Within r²SCAN, Mg2YZn4 in #139 is found to have a density of states N(E) averaged over approximately EF ± 0.2 eV of 0.340 states/eV per atom.
PtTiZn in #63 (in the HfPtZn lattice) was studied in HSE03, where its density of states N(E) averaged over approximately EF ± 0.2 eV equals 0.426 states/eV per atom.